formula & symmetry & method & highest long-lived on-site d-electron moment in the paramagnetic (PM) phase [Bohr magnetons] & max. d-shell μ$_{inst}$ [Bohr magnetons] \\
\hline
half-Heusler TiPtSn & F-43m & PBEsol+DMFT & 0.000 & 1.601 \\